compound  space group  case  theory  electronic DOS in a window of about ±0.2 eV centered on the Fermi energy [states/eV per atom]  c$_{11}$ [GPa]  c$_{12}$ [GPa]  c$_{13}$ [GPa]  c$_{33}$ [GPa]  c$_{44}$ [GPa]
MgLa$_4$Ag$_2$Zn intermetallic  R$\bar{3}$m  at the lattice parameters of MgSc$_4$Ag$_2$Zn  HSE06  0.656  200.8  133.4  96.99  222.8  13.33